First-principles data

* orthorhombic BaGeO3(001) covered by TiO2(101) [I4_1/amd]: r²SCAN+rVV10 with HSE06 band edges valence band offset of TiO2 with respect to BaGeO3 -0.0569 eV, conduction band offset of TiO2 with respect to BaGeO3 -1.97 eV
* cubic BaSnO3(100) covered by monoclinic Ga2O3(100): r²SCAN+rVV10 with HSE06 band edges valence band offset of Ga2O3 with respect to BaSnO3 -0.722 eV, conduction band offset of Ga2O3 with respect to BaSnO3 0.861 eV
* tetragonal CdSnP2(100) covered by orthorhombic CsPbBr3(010): r²SCAN+rVV10 with HSE06 band edges valence band offset of CsPbBr3 with respect to CdSnP2 -0.348 eV, conduction band offset of CsPbBr3 with respect to CdSnP2 0.120 eV
* Ibam Ba2ZnAs2(110) on Fd-3m Si(111): r²SCAN+rVV10 with HSE06 band edges valence band offset of Ba2ZnAs2 with respect to Si 0.230 eV, conduction band offset of Ba2ZnAs2 with respect to Si 0.231 eV